Simulation summary

According to GGA-PBE, NiPdGe₂ (010) (P2₁/m) (5.3 Å thick film) has a work function of 4.40 eV. According to vdW-DF-cx, ScY₂NaS₄ (010) (C2/m) (3.9 Å thick film) (remark: doubtful: it includes the strain energy of another functional's geometry) has a surface energy of 1.14 J/m². According to PET-MAD-S 1.6 (machine-learned potential), a neutral tellurium vacancy defect (Vac_Te) (site 1 of 3) in SnGe₃Te₄ (Cm) (24-site supercell, all Δμ = 0 relative to the elemental phases) has a formation energy of 1.76 eV. According to rSCAN, alumina (R3̄) (remark: doubtful: it includes the strain energy of another functional's geometry) has a formation energy of -3.32 eV per atom. Measurements on Al2O3 (corundum, R-3c) find a formation enthalpy of -1675.7 kJ/mol (single crystal, 298.15 K, combustion calorimetry). At the DFT-LDA level, rutile tin dioxide (100) (P4₂/mnm) (7.2 Å thick film) shows an ionization potential of 8.37 eV. In experiments on SnO2 (P42/mnm), the ionisation energy is 7.9 eV (valence band maximum relative to vacuum). At the r²SCAN level, Si substituting for N (site 3 of 4) in In3AlN4 (Cm) (1 in 16) (remark: doubtful) shows a net spin moment of the cell of 0.344 μB and a largest spin moment on one atom of 0.071 μB. At the MS2 level, LiAgCl2 (P4/mmm) shows a calculated band gap of 1.66 eV. According to GGA-PBEsol, YP (I4/mmm) has a density of 4.527 g/cm³, a mean distance to the nearest neighbour of 2.801 Å and a mean distance from P to its 6 nearest neighbours of 2.801 Å. In experiments on YP (Fm-3m), the density is 4.32 g/cm³ (X-ray).